{"compound": "NiPdAl2", "space_group": "P21/m", "method": "DFT-PBE", "average first-shell bond length around the Al site [angstrom]": 2.578}
{"compound": "Al4O3", "space_group": "P21/m, monoclinic", "method": "PBE+D3(BJ)", "average first-shell bond length around the Al site [angstrom]": 2.052}
{"compound": "Ni2CuAl", "space_group": "P3m1, trigonal", "system": "in the unit cell of Ni2CuSn", "method": "DFT-PBE", "remark": "doubtful: the result may have an error that comes from the set-up or the analysis", "average first-shell bond length around the Al site [angstrom]": 2.732}
{"compound": "Al2PCl2Br", "space_group": "P2/m", "method": "PBE+D3(BJ)", "average first-shell bond length around the Al site [angstrom]": 2.442}
{"compound": "Al5N2P2As", "space_group": "Cm, monoclinic", "method": "DFT-PBE", "average first-shell bond length around the Al site [angstrom]": 2.113}
{"compound": "TiMoAl4", "space_group": "P2/c", "method": "DFT-r2SCAN", "average first-shell bond length around the Al site [angstrom]": 2.877}
{"compound": "Al2PSb", "space_group": "Cm, monoclinic", "method": "DFT (LDA)", "average first-shell bond length around the Al site [angstrom]": 2.605}
{"compound": "Al2TaCo3", "space_group": "Cm, monoclinic", "method": "DFT-PBEsol", "average first-shell bond length around the Al site [angstrom]": 2.590}
{"compound": "InAl3O6", "space_group": "Cm, monoclinic", "method": "DFT-PBEsol", "average first-shell bond length around the Al site [angstrom]": 1.865}